DFT results

[r²SCAN-D4//ωB97X-D3(BJ)] the reactant complex of the gas-phase oxidative addition Ir(acac)(CO) + NH3 → IrH(acac)(NH2)(CO), singlet; acac: acetylacetonate (remark: not checked against measurements): enthalpy at 298 K relative to the separated reactants = -198.6 kJ/mol
[ωB97M-V//ωB97X-D3(BJ)] complexed product pair [AlH(CH3)2···Si(CH3)(NH2)3] from the reaction of Al(CH3)3 with SiH(NH2)3 in the gas phase, singlet; second reactant: a molecular model of a hydride on nitride; surface modeled: silicon nitride (remark: not checked against measurements): enthalpy at 298 K relative to the separated reactants = -117.3 kJ/mol
[PW6B95-D3(BJ)//ωB97X-D3(BJ)] prereaction complex for gas-phase formation of Ti(OOH)F3 and HF from TiF4 and H2O2 by protonolysis, singlet (remark: not checked against measurements): enthalpy at 298 K relative to the separated reactants = -42.8 kJ/mol
[ωB97M-V//ωB97X-D3(BJ)] reactant complex of the gas-phase abstraction Rh(acac)(cod) + H → Rh(CH3C(O)CHC(CH2)O)(cod) + H2, doublet; acac: acetylacetonate, cod: 1,5-cyclooctadiene (remark: not checked against measurements): enthalpy at 298 K relative to the separated reactants = -103.2 kJ/mol
[PW6B95-D3(BJ)//ωB97X-D3(BJ)] intermediate of the gas-phase reaction Hf(MeCp)2(CH3)2 + HOSiH2OSiH2OH → Hf(OSiH2OSiH2OH)(MeCp)(CH3)2 + MeCpH, singlet, whose only reacting bonds are the old H-O and the new Hf-O and the new H-C; path: direct proton transfer from the second OH; second reactant: a molecular model of a pair of neighbouring silanols; surface modeled: silica; MeCpH: 1-methylcyclopentadiene (remark: not checked against measurements): enthalpy at 298 K relative to the separated reactants = -51.4 kJ/mol
[PBE0-D3(BJ)//ωB97X-D3(BJ)] reactant complex (RC) for the abstraction MoOF4(g) + SiCl3(g) → MoOF3(g) + SiCl3F(g), doublet (remark: not checked against measurements): enthalpy at 298 K relative to the separated reactants = -17.8 kJ/mol
[PBE0-D3(BJ)//ωB97X-D3(BJ)] product-complex minimum on the gas-phase potential energy surface for the protolysis MoOF4 + HCl → MoOClF3 + HF, singlet (remark: not checked against measurements): enthalpy at 298 K relative to the separated reactants = -10.9 kJ/mol
[PW6B95-D3(BJ)//ωB97X-D3(BJ)] reactant complex of the gas-phase abstraction CuI + H → Cu + HI, doublet (remark: not checked against measurements): enthalpy at 298 K relative to the separated reactants = -119.8 kJ/mol
[PW6B95-D3(BJ)//ωB97X-D3(BJ)] complexed product pair [MoF5···SiF(NH2)3] from the reaction of MoF6 with Si(NH2)3 in the gas phase, doublet; second reactant: a molecular model of a K centre, which is a threefold Si with an unpaired electron; surface modeled: silicon nitride (remark: not checked against measurements): enthalpy at 298 K relative to the separated reactants = -448.9 kJ/mol
[PW6B95-D3(BJ)//ωB97X-D3(BJ)] gas-phase NbF5 + AlI3 ligand-exchange product complex before dissociation into NbF4I and AlFI2, singlet (remark: not checked against measurements): enthalpy at 298 K relative to the separated reactants = -124.2 kJ/mol
[r²SCAN-D4//ωB97X-D3(BJ)] reaction intermediate of NbCl5 + BH3 → NbHCl4 + BH2Cl (ligand exchange, gas phase), singlet, with both the old and the new bonds (remark: not checked against measurements): enthalpy at 298 K relative to the separated reactants = -78.4 kJ/mol
[r²SCAN-D4//ωB97X-D3(BJ)] the product complex of the gas-phase reaction RuCp2 + Si(CH3)(OSiH3)3 → Ru(CH3)Cp + Si(OSiH3)3(cyclo[CHCHCHCHCH]), singlet; second reactant: a molecular model of a methyl; surface modeled: a low-k organosilicate (remark: not checked against measurements): enthalpy at 298 K relative to the separated reactants = 184.0 kJ/mol
[PBE0-D3(BJ)//ωB97X-D3(BJ)] the product complex of the gas-phase ligand exchange NbF5 + Al(C2H5)3 → Nb(C2H5)F4 + Al(C2H5)2F, singlet (remark: not checked against measurements): enthalpy at 298 K relative to the separated reactants = -167.2 kJ/mol
[ωB97M-V//ωB97X-D3(BJ)] pre-reactive complex in the gas-phase reaction of MoOCl4 with Si(NH2)(OSiH3)3 to give MoO(NH2)Cl3 and SiCl(OSiH3)3, singlet; second reactant: a molecular model of an amino group on oxide; surface modeled: silicon oxynitride (remark: not checked against measurements): enthalpy at 298 K relative to the separated reactants = -83.1 kJ/mol
[r²SCAN-D4//ωB97X-D3(BJ)] reactant complex (RC) for the insertion reaction TaCl5 + SiCl2 → Ta(SiCl3)Cl4 in the gas phase, singlet (remark: not checked against measurements): enthalpy at 298 K relative to the separated reactants = -49.8 kJ/mol
[r²SCAN-D4//ωB97X-D3(BJ)] reactant complex of the gas-phase reaction Ru(tmm)(CO)2 + Si(OH)(CH3)(OSiH3)2 → RuH(OSi(CH3)(OSiH3)2)(tmm)(CO)2, singlet; second reactant: a molecular model of a silanol beside a methyl; surface modeled: a low-k organosilicate; tmm: trimethylenemethane (remark: not checked against measurements): enthalpy at 298 K relative to the separated reactants = -126.8 kJ/mol